B diffusion toward the bulk at the W(110) surface, 1.8 B/nm², most stable site at depth ≤ 2.15 Å → most stable site at 2.15–4.3 Å depth by BEEF-vdW + harmonic transition-state theory on rescaled rev-vdW-DF2 geometries and vibrations (remark: not checked against measurements) → lg(k/s⁻¹) at 200 °C -14.6, lg(k/s⁻¹) at 300 °C -9.8, lg(k/s⁻¹) at 400 °C -6.4
amorphous In-Ga-O with In:Ga = 1:5, O atom (bonded to 1 In and 2 Ga; 2.32 Å from the defect) at an O vacancy holding one H (charge +1; as H on metal; the missing O was bonded to 3 Ga; nearest metals Ga at 1.7 Å, Ga at 2.1 Å, Ga at 2.2 Å, Ga at 3.4 Å and Ga at 3.6 Å) by HSE06 on r2SCAN geometries (remark: such values missed their lab check; a learned potential made the glass; the structure isn't a minimum in HSE06) → electric quadrupole coupling constant C_Q of the O-17 nucleus 6.03 MHz
Ru(0001) with a (2×2) O adlayer at quarter-monolayer coverage in hcp hollows, band of the antisymmetric deformation of CH3 bonded to N (mixed with the antisymmetric deformation of CH3 bonded to Si; the 2nd highest in wavenumber of 3 such; 2 modes per cell) at the reacting site after the step SiMe3(NMe2) → SiMe3* + NMe2*, cell covering 1.0 square nanometres by DFT-PBEsol (remark: not checked against measurements; the product may have lower forms) → integrated IR absorption intensity per cell, polarised along the surface normal 2.1 km/mol
O-vacancy defect in a-In-Mg-Zn-O of metal composition In:Mg:Zn = 3:1:2 (atomic), electron chemical potential at the CBM, ½O<sub>2</sub> as the reservoir by DD-PBE0 (remark: a learned potential made the glass; not checked against measurements; some of its traps are shallow in r2SCAN, and may ionise in a larger cell) → standard deviation of the formation energy over sites, charge state 0 0.44 eV
Cl-doped amorphous In-Ga-O (one Cl_O, In:Ga = 3:1), at an O site with original In–O bond lengths of 2.15, 2.16, 2.17 and 2.21 Å by HISS (remark: a learned potential made the glass; not checked against measurements; one site in one model; includes a lasting rearrangement of the glass) → Fermi level, counted upwards from the conduction band minimum, at which the ion takes two electrons and parts into a neutral O vacancy and a distant ion (charge +1) 0.75 eV
α-PdCl2(110), reaction Pd* + Cl* + HNMe2(g) → Pd(NMe2)* + HCl(g) at a top Pd atom (originally bonded to 4 Cl), 1.55 nm² cell by HSE06-D3(BJ)//r2SCAN+rVV10 (remark: not checked against measurements) → ligand-uptake reaction energy 0.00 eV
rutile GeO2 (P42/mnm), Ga on Ge's site next to interstitial H, charge 0, atom: Ga with 6 O at 1.88 to 2.06 Å, part of the defect by HSE06 ΔSCF on r2SCAN geometries (remark: such values missed their lab check, which had only other elements) → ΔE<sub>B</sub>(Ga 2p) relative to Ga_Ge (q = -1) 0.63 eV
clean hexagonal La<sub>2</sub>O<sub>3</sub>(0001), reacted H2S (split into SH (on La) and H (on O)), areal coverage of 0.83 per square nanometer by r2SCAN on r2SCAN+rVV10 geometries (remark: other products may be lower) → ΔE<sub>vac</sub> (adsorbate-covered minus adsorbate-free surface) 0.12 eV
In-Ga-Zn oxide (amorphous, 5:1:6 metal atomic ratio), metal atom (of those within 4 Å) whose 1s level changes most at an O vacancy (charge +2) by HSE06 on r2SCAN geometries (remark: such values missed their lab check, which had only other elements; a learned potential made the glass; some sites aren't minima in HSE06; some sites include a lasting rearrangement of the glass) → mean abs(C_Q) of ¹¹⁵In over 14 sites where the atom is In 307 MHz, ¹¹⁵In nuclear quadrupole coupling constant C_Q (absolute value, minimum over 14 indium sites) 78 MHz, largest absolute ¹¹⁵In quadrupole coupling constant C_Q among 14 sites where the atom is In 626 MHz, ¹¹⁵In NQCC (C_Q) magnitude scatter (1σ, N = 14 In sites) 135 MHz, mean absolute ¹¹⁵In NQCC (C_Q) for the 7 sites with 4 O in the first coordination shell 356 MHz, mean absolute ¹¹⁵In NQCC (C_Q) for the 6 sites with 5 O in the first coordination shell 256 MHz
In-Ga-Zn oxide (amorphous, 3:2:1 metal atomic ratio), Ga atom (with a share of the trapped electrons; neighbours O at 1.85, 1.89 and 2.02 Å; nearest metal In at 2.63 Å; 1.53 Å from the defect) at an O vacancy (charge 0; the missing O was bonded to 1 In and 2 Ga; nearest metals Ga at 1.5 Å, In at 1.9 Å, Ga at 2.2 Å, Ga at 3.4 Å and Ga at 3.5 Å) by DFT-r2SCAN (remark: such values missed their lab check; a learned potential made the glass; the sign means little, as η is near 1) → gallium-71 quadrupolar coupling C_Q 21.6 MHz, electric-field-gradient (EFG) asymmetry η 0.96
In-Ga-Zn oxide (amorphous, 2:1:3 metal atomic ratio), In atom (bonded to 4 O and 1 H; to 4 O without the defect; 1.96 Å from the defect) at interstitial H (charge -1; as H on metal; nearest metals In at 1.9 Å, In at 2.0 Å, In at 3.0 Å, Zn at 3.5 Å and Zn at 3.6 Å) by HSE06 on r2SCAN geometries (remark: such values missed their lab check, which had only other elements; a learned potential made the glass; usually not the lowest form at this charge; includes a lasting rearrangement of the glass) → ¹¹⁵In nuclear quadrupole coupling constant (C_Q) -186 MHz
the gas-phase protolysis TaH3(CH3O)2 + H2 → TaH4(CH3O) + CH3OH by ωB97X-D3(BJ) → ΔS of reaction at 1 bar and 298 K 41.7 J/(mol K), ΣZPE(products) − ΣZPE(reactants) 14.7 kJ/mol
tetragonal MoSi<sub>2</sub>(110) (Mo/Si-terminated) with O in a subsurface interstitial site, least strongly bound atom of the O adlayer (9.3 nm⁻², 5 per cell), lowest-energy site at a depth of up to 2.15 Å, other adatoms remaining on the surface by r2SCAN+rVV10 on rescaled rev-vdW-DF2 geometries (remark: the same calculation in rev-vdW-DF2 missed its lab check on pure metals; metastable, as a structure with a displaced host atom lies lower) → energy relative to adsorbed O 0.78 eV
Ir (Fm-3m), randomly placed Mo atoms on Ir sites, 5.8 per 100 lattice sites by DFT-PBEsol → density 21.9 g cm⁻³, ΔV/V<sub>0</sub> vs. the defect-free crystal with equal site count (uncertainty ≥ 0.5 percentage points) 0.3 %
clean AlAs(001) with the c(4×4)β reconstruction, reaction Ga(C2H5)3(g) → Ga(C2H5)2* + C2H5* (dissociative adsorption) at the two atoms of one dimer (bare As and bare As), for the centre dimer of a block in a cell of 1.28 nm² by HSE06-D3(BJ)//r2SCAN+rVV10 (remark: r2SCAN+rVV10 missed its lab check on barriers; other bonds change too) → activation energy for the back reaction 0.70 eV
rhodium silicide (Pnma), gold diffusion via vacancies, replacing silicon, paired with a silicon vacancy, b the shortest and c the longest axis by DFT-r2SCAN → Bader charge on Au in the most stable configuration -0.42 e, Au magnetic moment in the lowest-energy configuration 0 Bohr magnetons, defect relaxation volume in the ground state 3.8 Å³, shortest Au-Si distance in the lowest-energy state 2.49 Å, shortest Au-Rh distance in the lowest-energy state 2.59 Å
antipolar orthorhombic (Pbca) ZrO2 with Y on 12.5% of the cation sites and compensating vacancies on 3.12% of the O sites, clamped to the polar phase's (111) plane at 0% biaxial strain, in its own lowest orientation, one quasi-random Zr28Y4O62 cell by DFT (LDA) (remark: not checked against measurements) → shortest lattice parameter of the pseudocubic cell 5.044 Å, b<sub>pc</sub> (a<sub>pc</sub> ≤ b<sub>pc</sub> ≤ c<sub>pc</sub>) 5.104 Å, max(a<sub>pc</sub>, b<sub>pc</sub>, c<sub>pc</sub>) 5.188 Å
aluminum nitride (F-43m), O_N at the (111) intrinsic stacking fault, q = +1, with respect to the same defect in the bulk on the polar fault's low-energy side by HSE06 on r2SCAN geometries (VASP) (remark: not checked against measurements; uncertain by about 0.02 eV from the potential step across the fault) → relative energy of the site in a hexagonally stacked layer 0.3 Å from the fault centre towards the anion-terminated face 0.318 eV, site energy at 2.2 Å from the fault center toward the cation face (hexagonal stacking) 0.069 eV, E<sub>site</sub> at d = 4.7 Å from the fault center (cation-face side, cubic layer) -0.004 eV
platinum (Fm-3m), kink in the close-packed type-B ledge, whose riser is a triangular microfacet, on the (111) surface, Pt atom with coordination number 8 (cutoff 3.32 Å) on the unreconstructed (9 11 5) vicinal surface, kink spacing 6.9 Å, terrace width 8.0 Å by DFT-PBEsol → displacement u<sub>⊥</sub> from the bulk lattice site (normal to the vicinal plane, positive outwards) -0.11 Å, average bond length change relative to bulk -1.4 %, occupied d-band center relative to the Fermi level -2.74 eV
gas-phase dissociation Fe(C2Me2)(CO)4 → Fe(CO)4 + MeC≡CMe, C2Me2: 2-butyne by PBE0-D3(BJ)//ωB97X-D3(BJ) (remark: not checked against measurements; the double hybrid and the other functionals disagree; a ground state's spin is unsure) → bond dissociation energy (BDE) at 0 K 1.04 eV
bare cubic TaN(100), distorted, C atom (bonded to 2 H, O and C; one of 4 alike) of intact adsorbed Si(OEt)4, coverage 0.65 per nm² by PBEsol ΔSCF on r2SCAN+rVV10 geometries (remark: its lab check passed, but had no case like this; the thin slab distorts; the surface is metastable, as it has a lower form; the slab is probably too thin, so it may be 0.4 eV off; the hole is probably overscreened in this small cell) → C 1s core-level binding energy (CLBE, Fermi-level reference, aligned to one measured peak) 287.24 eV
polar Pca2₁ HfO<sub>2</sub> with cation-site Gd and anion-site F fractions of 6.25% and 3.12% respectively, zero external stress, random alloy modelled by one Hf<sub>30</sub>Gd<sub>2</sub>O<sub>62</sub>F<sub>2</sub> SQS by HSE06 on r2SCAN+rVV10 geometries (remark: not checked against measurements; 4f levels left out) → calculated bandgap energy (counting any defect levels) 6.1 eV
zirconium disilicide (Cmcm), silicon-site osmium, most favorable crystallographically distinct site, rich conditions limited only by the pure elements or spontaneous vacancies, no other intermetallics or compounds included by optB86b-vdW on r2SCAN geometries (remark: not checked against measurements) → dissolution energy of Os from bulk Os (Zr-rich) 0.33 eV, dissolution energy of Os from bulk Os (Si-rich) 1.33 eV
pristine Mo(110) slab, band of the antisymmetric Mo-N stretch of NH bonded to two Mo and N (mixed with the skeletal bend at NH bonded to two Mo and N; Mo-N stretch of NH2 bonded to Mo and N; one mode per cell) at the reacting site after the step N2H4 → NHNH2* + H* (N2H4 dissociates at a bond to H), cell covering 1.1 square nanometres by r2SCAN+rVV10 (remark: not checked against measurements; the product may have lower forms) → integrated IR absorption intensity per cell, polarised along the surface normal 0.1 km/mol